DFT results

Crystal  Symmetry  Case  Functional  Remark  Result
gas-phase reaction Cu(acac)2 + AlH₃ → CuH(acac) + AlH₂(acac)  -  acac: acetylacetonate  ωB97X-D3(BJ)  -  change in entropy from reactants to products at 298 K and 1 bar 31.9 J/(mol K); zero-point energy correction to the reaction enthalpy 7.8 kJ/mol
decomposition of adsorbed SiH(CH₃)₃ to adsorbed SiH(CH₃)₂ and adsorbed CH₃ on the Mo(110) surface  -  -  optB88-vdW//rev-vdW-DF2  not checked against measurements  energy of reaction with all species adsorbed separately -1.51 eV
initially bare Si(100), with buckled dimers (p(2×2)), then modified (added Cl: 3.4 per nm²)  -  recoil ejection of SiCl from the surface, kick along the outward normal to the group SiCl as a whole, which has 3 Si-Si bonds to the surface and whose Si lies 1.94 Å below the highest atom, 1.18 nm² cell at 0 K  HSE06 on r2SCAN geometries  the same calculation in r2SCAN missed its lab check on differences between elements' cohesive energies  unrelaxed removal energy of neutral SiCl (all atoms fixed) 6.13 eV
(2×1)-reconstructed Ge(100) surface with each dimer atom capped by a single H  -  etch step (*Ge)2(*GeH)GeH + HF(g) + H2O(g) → (*Ge)(*GeH)GeHF + *GeH + H2O(g) (HF breaking the Ge-Ge back bond, with H2O as the proton's relay), computational cell spanning 1.28 nm² in the surface plane  r2SCAN+rVV10  -  product Ge-F bond length (new bond) 1.77 Å; product Ge-H bond length (new bond) 1.53 Å
α-cristobalite SiO₂(101) surface with 4.9 single silanol groups per nm²  -  Cl atom (in Cl2H2MoO2; bonded to Mo) of the adsorbed product of the step O-MoCl3(OH)* + H2O → O-MoCl2(OH)2* + HCl (earlier: MoCl5 binds at O-H and loses Cl as HCl, then H2O replaces the grafted group's Cl with OH, releasing HCl), θ = 0.61 nm⁻²  PBEsol ΔSCF on r2SCAN+rVV10 geometries  its lab check passed, but had no case like this; the product may have lower forms  Cl 2p3/2 core-level binding energy (CLBE, from the surface's pre-adsorption vacuum level, aligned to one measured peak) 205.18 eV
TaN  P-6m2, hexagonal  B bound to the N vacancy, boron with 6 Ta in its first coordination shell  PBEsol on rescaled r2SCAN geometries  not checked against measurements  vacancy trapping energy of interstitial boron neglecting zero-point energy (positive when trapping is favorable) 7.05 eV; zero-point-corrected vacancy binding energy E_bind of interstitial B (ZPE from r2SCAN, positive when binding is favorable) 7.04 eV
HfO₂  Pca2₁, orthorhombic  point defect As_Hf  G0W0 from r2SCAN + r2SCAN relaxation energies  the host's gap may be too narrow; not converged with the cell's size; not checked against measurements  (-/+) thermodynamic transition level above the valence band edge 2.54 eV
SiF₃I* -> SiF₂I* + F* on δ-Ni₂Si(100) with Ni termination, in the b < a < c setting  -  -  harmonic transition-state theory on rev-vdW-DF2  this method missed its lab check on barriers; a bond is so stretched that an adsorbate may be little more than its pieces; DFT didn't follow the whole path  common logarithm of the rate constant of the back reaction in s⁻¹ per site, at 300 °C and unit coverages -1.6
a-InGaZnO₄ (cooling rate 270 K/ps)  -  O atom (bonded to 2 Ga and 2 Zn; 3.20 Å from the defect) at an O vacancy holding one H (charge +1; as H on metal; the missing O was bonded to 1 Ga and 3 Zn; nearest metals Ga at 1.8 Å, Zn at 2.1 Å, Zn at 2.3 Å, Zn at 2.8 Å and Zn at 2.9 Å)  HSE06 on r2SCAN geometries  such values missed their lab check; a learned potential made the glass  ¹⁷O NMR quadrupolar coupling parameter C_Q -2.69 MHz
HfSiO₄  I4₁/amd, tetragonal  nearest-neighbor v_Si–v_O pair, charge -3, spin 1/2, about Cs symmetry, nucleus: Si with 4 O at 1.63 Å, 2.93 Å from the atom with the most spin  r2SCAN on HSE06 geometries  -  N↑ − N↓ in the atom's Voronoi cell 0.009 electrons
β-Si3N4(0001) with 6.0 OH and 6.0 NH per nm²  -  reaction O-[C4H12NSi]* + HfCl4 → O-HfCl3* + [C4H12NSi]Cl at a full inhibitor layer of bis(dimethylamino)dimethylsilane (bound by SiMe2(NMe2)2 + H* → SiC4H12N* + C2H7N; 2.0 per nm²), less one molecule per cell,, 1.50 nm² cell  HSE06-D3(BJ)//r2SCAN+rVV10  not checked against measurements; the slab has a lower form  ΔETS (vs. separated reactants) 1.89 eV; barrier height measured from the adsorbed state 3.76 eV; energy change of reaction from isolated reactants to adsorbed products -0.50 eV; overall energy change of reaction from isolated reactants to isolated products 0.38 eV
ZrCp(NMe2)3 adsorbed on bare Ru(0001)  -  coverage 0.99 per nm², intact  r2SCAN+rVV10  -  shortest bond from adsorbate N to surface Ru 2.19 Å; largest change in d(Zr–N) from the free to the adsorbed molecule 0.137 Å; largest change in d(Zr–C) from the free to the adsorbed molecule 0.126 Å; largest change in d(C–H) from the free to the adsorbed molecule 0.026 Å
bare TiN(100)  -  reaction AlMe3 → AlMe2* + Me* (dissociative adsorption), 1.16 nm² cell  r2SCAN+rVV10  not checked against measurements; its electronic state is in doubt  adsorption energy prior to reaction, negative for binding -2.15 eV; E_rxn (product vs. separated reactants) -0.60 eV; reaction energy at the most stable site found, from separated reactants to product -0.98 eV
vacancy left by removing one Si atom from the Si-terminated (10-11) surface of C40 TaSi₂  -  top atoms rearranged into the most stable geometry found in the bulk-terminated surface cell  PBEsol + transition-state theory with r2SCAN vibrations  the same calculation in r2SCAN missed its lab check on pure metals' adatoms; its lowest form is 2 × Si vacancy plus Si adatom; a lower path may exist  log10 D_defect (cm²/s) at 300 °C, ∥ [010] -11.6; decimal logarithm of the thickness-weighted surface mass diffusivity δD in cm³/s at 100 °C, [010] direction, in the stoichiometric crystal -31.7; decimal logarithm of the thickness-weighted surface mass diffusivity δD in cm³/s at 300 °C, [010] direction, in the stoichiometric crystal -24.1; decimal logarithm of the thickness-weighted surface mass diffusivity δD in cm³/s at 400 °C, [010] direction, in the stoichiometric crystal -22.0
added Al atom in a-MgAl₂O₄  -  mean of per-cell minimum-energy sites  HSE06 on r2SCAN geometries  not checked against measurements; a learned potential made the glass; an electronic state is unsure  (0/+) thermodynamic transition level above the valence band edge 5.03 eV
T-phase (P42/nmc) ZrO₂ (110) film with 8 layers of metal ions and vacuum on both sides  -  clean slab, indexed to a 3.6 × 3.6 × 5.2 Å bulk cell  r2SCAN on r2SCAN+rVV10 geometries  not checked against measurements  bulk energy of the parent phase with respect to monoclinic P21/c bulk 79.8 meV per cation
Cu  Fm-3m  dissolved Si  DFT-r2SCAN  this method missed its lab check on differences between solutes  Q_vac (equilibrium, from the most stable site) 1.79 eV
c-In₂O₃  -  point defect Liᵢ, best-case growth conditions for incorporation, μ_Li = -1.64 eV with the elemental standard state as zero  r2SCAN with HSE06 band edges + a hydrogenic model with r2SCAN's band mass  a lower state may be missing; not checked against measurements  defect formation energy of the 0 charge state for EF at the valence band edge 0.45 eV
InGaZnO₄ (R3m) doped with tin to 4.9×10²⁰ atoms/cm³ (4% of the indium sites)  -  ordered uncharged dopants in a crystal with separate gallium and zinc layers, r2SCAN-optimized lattice of the undoped material, spin-orbit effects ignored  LAK on r2SCAN geometries  the same calculation in HSE06 missed its lab check  calculated change in Eg on adding as many electrons to the undoped host in jellium 0.006 eV; upward shift of the absorption onset energy (pristine host, same electron density, uniform neutralising background) 0.773 eV; conductivity effective mass of the undoped host with an equal electron concentration in jellium 0.359 m_e; Drude plasma frequency of the pristine host with the same electron concentration and a uniform compensating background 1.37 eV
Mo₃Al  Pm-3n, cubic  Hᵢ migration, quantum tunnelling not included  RPBE + harmonic transition-state theory on rescaled r2SCAN geometries and vibrations  not checked against measurements  log10 of the diffusion coefficient in m²/s at 100 °C -11.1; log10 of the diffusion coefficient in m²/s at 400 °C -9.2; log10 of the diffusion coefficient in m²/s at 800 °C -8.3; diffusion activation energy Q (from the slope of the Arrhenius plot at 400 °C) 0.32 eV; log₁₀ of the diffusivity prefactor in m²/s at 400 °C -6.8
MgF2  P42/mnm  cleavage on the (110) plane, rutile-type structure, cut between atomic planes 0.69 Å apart, with F outermost on both sides  DFT-r2SCAN  not checked against measurements  Griffith work of fracture after relaxation in a 1×1 in-plane cell (both fracture surfaces together) 1.593 J/m2; rigid decohesion energy (sum over both surfaces, no relaxation) 1.992 J/m2; theoretical cohesive strength for rigid-block separation 14.9 GPa; critical opening δc at peak cohesive stress 0.4 Å; unrelaxed work of separation per bond broken 1.23 eV
RhSi  Pnma, orthorhombic  (010) facet, axes: 5.6 × 3.1 × 6.4 Å  r2SCAN+rVV10//rev-vdW-DF2  not checked against measurements  vacuum work function 4.90 eV
the reaction Ir(chd)* → Ir* + chd* on Ir(111)  -  chd: 1,3-cyclohexadiene  rev-vdW-DF2  this method puts whole depositions too far uphill  energy of reaction with all species adsorbed separately 0.49 eV
Si0.5Ge0.5(100)-(2×1), with one H on each dimer atom  -  reacted CO (inserted into a surface Ge-Si bond), coverage 0.82 per nm²  r2SCAN on r2SCAN+rVV10 geometries  one random arrangement of the alloy; other products may be lower  E_vac(with adsorbate) − E_vac(without adsorbate) 0.41 eV